DFT results

At the AM05 level, a neutral vacant oxygen site (Va_O) (next to 2 Hf and 1 Ir) in Hf2WIrO8 in Cmmm, no. 65 (24 atoms/cell) shows a calculated gap between filled and empty levels of 0.000 eV.
According to HSE06, substitutional lead on the silver site (Pb_Ag) in Ag2CdSnS4 in Pmn21, no. 31 (site fraction 1/8) has a substitution energy of 1.07 eV.
At the r²SCAN level, a neutral Rh vacancy in MgRh3Zn2O8 in R-3m (28-atom cell) shows a density of states within about 0.4 eV of the Fermi level of 0.524 states/eV per atom.
According to PBEsol, a neutral vacant titanium site (Va_Ti) in Mg2Ti3AlS8 in R-3m, no. 166 (28-atom supercell, elemental reference states) has a formation energy of 4.00 eV.
At the HSE06 level, the (100) surface of NbTe4 in P4/mcc (6.5 Å film) shows a surface energy of 0.09 J/m².
According to PBEsol, a neutral vacant neptunium site (Va_Np) in NpGe3 in P4/mmm, no. 123 (32 atoms/cell) has a density of states within about 0.4 eV of the Fermi level of 1.347 states/eV per atom, a spin polarisation near the Fermi level of 10.94 %, a net spin moment of the cell of 3.934 μB and a largest spin moment on one atom of 3.065 μB.
At the optB86b-vdW level, Sc3AlN4 in P-43m shows a bulk modulus of 155 GPa.
At the r²SCAN level, the (11-20) surface of Ti4CuGaN2 in P-6m2, no. 187 (5.9 Å thick layer) shows a density of states within about 0.2 eV of the Fermi level of 0.657 states/eV per atom.